Computed values

According to B2GP-PLYP-D3(BJ)//ωB97X-D3(BJ), the gas-phase dissociative ionization e⁻ + SiH3(CH2Ph) → SiH3⁺ + CH2Ph + 2 e⁻ (remark: not checked against measurements; spin-contaminated) has a thermochemical threshold energy at 0 K of 11.32 eV.

At the harmonic transition-state theory on r2SCAN+rVV10//rev-vdW-DF2 level, the elementary step Si2H6(ads) + Cl(ads) → SiH3SiH2(ads) + HCl(ads) on the Si-terminated (10-12) surface of TaSi2 (remark: the same calculation in rev-vdW-DF2 missed its lab check on barriers; a lower path, on which other bonds change too, may exist) shows a log10 of the backward rate constant in s⁻¹ (300 °C, per site at unit coverages) of 1.5.

At the r2SCAN level, the (30-31) TB in WC-type MoP shows a radius of the largest interstitial hole, to the nearest nucleus of 2.32 Å.

At the PBEsol level, WSi2 (I4/mmm) (C11b phase, under uniaxial tensile stress along [100]) (remark: not checked against measurements; in r2SCAN an instability sets in before the peak) shows an engineering tensile strain at the peak stress of 14.2 %.

According to ωB97M-V/SMD//B3LYP-D4 with 12 explicit outer waters, the aqueous equilibrium [B(OH)3] + H2O ⇌ [B(OH)4]⁻ + H⁺ (remark: this method missed its lab check; the method's mean absolute error on like measurements is 1.6 log units) has a pKa at 25 °C of 7.5 and a standard Gibbs energy of reaction at 25 °C of 42.6 kJ/mol.

At the r2SCAN level, V_AlV_Ti in Al2Ti (Cmmm) (a < b setting) (remark: not checked against measurements; a lower path may exist; uses lower magnetic states in which it wasn't relaxed) shows a migration volume (along b) of 2.9 Å³, a Vineyard attempt frequency (along b) of 13 THz and a magnitude of the saddle's imaginary frequency (along b) of 3.2 THz.

At the r2SCAN on HSE06 geometries level, a Mn substitutional in diamond cubic Si (charge -1, spin 2, about Cs symmetry, nucleus: Si with 4 Si at 2.33 to 2.36 Å, 3.89 Å from the atom with the most spin, mean of 2 alike) (remark: may be spin-contaminated; the isotropic part lacks core polarization) shows an isotropic ²⁹Si hyperfine coupling a of -6.66 MHz and an axial ²⁹Si hyperfine coupling b (A∥ = a + 2b) of -0.62 MHz.

According to transition-state theory on ωB97M-V//r2SCAN+rVV10, the reaction SiH4(g) + H* → SiH3* + H2(g) (exchange with a surface group; the molecule's Si atom gives one of its own H atoms to the leaving group, and takes the surface's) at a surface Si atom on H-covered Si0.75Ge0.25(001)-(2×1) under −1.0% epitaxial strain, commensurate with Si (2.36 nm² supercell) (remark: not checked against measurements; one random arrangement of the alloy) has a log10 of the rate of crossing the barrier in s⁻¹ (from the gas at 1 Torr, per free site, 400 °C) of -12.0, a log10 of the rate of crossing the barrier in s⁻¹ (from the gas at 1 Torr, per free site, 600 °C) of -8.1, a log10 of the rate of crossing the barrier in s⁻¹ (from the gas at 1 Torr, per free site, 800 °C) of -5.5, a log10 of the rate of crossing the barrier in s⁻¹ (from the gas at 1 Torr, per free site, 1000 °C) of -3.8, a log10 of the rate constant of crossing the barrier in s⁻¹ (from the adsorbed state, 400 °C) of -5.0 and a log10 of the rate constant of crossing the barrier in s⁻¹ (from the adsorbed state, 600 °C) of -0.8.

According to RPBE//rev-vdW-DF2, the reaction Ir(CH2CHCH2)(CO)* → Ir(CO)* + CH2CHCH2* on Ir(211) has an activation barrier from the adsorbed reactant of 0.14 eV.

At the ωB97M-V//ωB97X-D3(BJ) level, gaseous GeCl3(NHMe) (name: trichloro(methylamino)germane) shows a N 2p share of the orbital emptied by vertical ionization of 74 %, a H 1s share of the orbital emptied by vertical ionization of 10 %, a Cl 3p share of the orbital emptied by vertical ionization of 8 % and a root-mean-square radius of the orbital emptied by vertical ionization of 1.5 Å.

At the r2SCAN+rVV10 level, the reaction O-AlMe(OiPr)* + NH2 → O-Al(OiPr)(CH2)* + NH3 (hydrogen abstraction by a radical; following O-H* + AlMe2(OiPr) → O-AlMe(OiPr)* + CH4; the grafted Al is bonded to one O and one OH of the surface) on hydroxylated α-cristobalite SiO2(101) (single silanols, 4.9 OH/nm²) (cell area 1.63 nm²) shows a highest occupied level of the slab (before the step, relative to vacuum) of -6.75 eV, a lowest unoccupied level of the slab (before the step, relative to vacuum) of -1.47 eV and a change in the cell's outward dipole (at the transition state, from the surface before the step) of 0.01 e Å.

According to ωB97X-D3(BJ), the gas-phase reaction MoOCl4 + cyclo[OSiH2OSiH2OSiH2OSiH2] → MoO(OSiH2OSiH2OSiH2OSiH2Cl)Cl3 (second reactant: a molecular model of a siloxane ring of four Si; surface modeled: silica) (remark: the new group bends back onto the metal, which a surface may not allow) has a reaction entropy at 298 K and 1 bar of -190.3 J/(mol K) and a zero-point contribution to the reaction enthalpy of 5.3 kJ/mol.

At the r2SCAN level, a suspended (111)-oriented film, 1.24 nm in thickness, of NiSi2 (Fm-3m) (12 atomic planes, both surfaces ending in Si 0.78 Å above the adjacent Ni plane as cut, ordered Cl overlayer adsorbed on the upper surface at a coverage of 8 atoms nm⁻²) shows a height of Cl above the film's highest atom of 2.05 Å and a shortest distance from adsorbed Cl to Si of 2.05 Å.

At the scalar-relativistic CCSD(T) level, a pair of neutral Y and Tl atoms in vacuum (lowest state identified, atoms colliding head-on, vs. initial relative kinetic energy) (remark: not checked against measurements; lacks spin-orbit coupling, which matters here) shows a distance of closest approach (at 10 eV) of 1.871 Å, a distance of closest approach (at 30 eV) of 1.573 Å and a distance of closest approach (at 100 eV) of 1.248 Å.

According to r2SCAN, a Zn atom (bonded to 4 O at 1.88 to 2.06 Å) in low-density a-InGaZnO4 model with ρ = 5.24 g·cm⁻³ (undefected host, quenched structure no. 5) (remark: such values missed their lab check; a learned potential made the glass) has a quadrupole coupling C_Q of ⁶⁷Zn of 25.5 MHz and a field-gradient asymmetry η of 0.27.

According to RPBE on rescaled r2SCAN geometries, a free-standing 0.44 nm diameter [111] nanowire of IrAl (Pm-3m) (6 atoms per repeat, as Al3Ir3, 300 K, current along the wire) (remark: not checked against measurements) has a ballistic conductance of 2.33 G₀, a ballistic conductance per cross-sectional area of 1.14 ×10¹⁵ S/m², a ratio to the bulk's ballistic conductance per area of 3.49, a ratio to the bulk's conductivity (at the same constant relaxation time) of 2.10 and a share of the ballistic conductance in the majority spin channel of 43 %.